Compound	Space group	Case	Functional	Remark	m_e* [m0]
C8H4N2Se2	P21/c	-	rVV10	doubtful	6.53
lanthanum yttrium oxide	R-3, rhombohedral	-0.75% (11-20) biaxial strain	HSE06	-	0.56
Ir2MgCa5O12	P1, triclinic	-	r²SCAN	doubtful	1.53
HfSrN2O8	P-3, trigonal	-	PBEsol	doubtful	3.69
scheelite lutetium orthovanadate	-	+1.6% (001) biaxial strain	HSE06	-	2.07
CuBaSbTe3	P2_1/m, monoclinic	-	r²SCAN	-	0.23
TiZrK2O6	Cm, monoclinic	-	r2SCAN+rVV10	-	1.65
CsScMgF6	P312	-	r²SCAN	-	2.90
Zn3STe2	P3m1	+1% uniaxial strain along [1-100]	PBEsol	doubtful: the gap is so narrow that the bands may be inverted	0.11
C3H9ClSi	P2_1/m, monoclinic	at p = 2 GPa	rVV10	doubtful	0.58
boron monosulfide	Fmm2, orthorhombic	in the unit cell of BSe	r2SCAN+rVV10	-	0.42
PtSrF6	Fm-3m, cubic	+3% (001) biaxial strain	PBEsol	doubtful	1.69
Hg2Cd5S7	R3m, rhombohedral	-	r²SCAN	-	0.10
MnRbSb	P4/nmm, tetragonal	-	vdW-DF-C09	-	1.47
Cd6S2SeTe3	Cm	-	mTASK	-	0.17
W2MoSe6	P-6m2	+0.75% biaxial strain in the (0001) plane	r2SCAN+D3(BJ)	-	0.73
H4MnAs3NS6	R3, rhombohedral	+2.25% (0001) biaxial strain	HSE06	-	0.96
NbLuSr2O6	C2/m, monoclinic	-	r²SCAN	doubtful	0.83
C4H7I2NSe2	Cc, monoclinic	-	PBEsol	doubtful	3.20
InTlCl6	C2, monoclinic	-	rev-vdW-DF2	-	0.66
Ag3P11	Cm, monoclinic	-	mTASK	-	0.55
Cs2LiNF6	Fm-3m	at 3 GPa	PBEsol	-	1.81
ordered MgTe0.2Se0.8	Immm, orthorhombic	-	mTASK	-	0.35
barium hexafluoronickelate(IV)	R-3m, rhombohedral	+3% (0001) biaxial strain	LDA	doubtful	1.88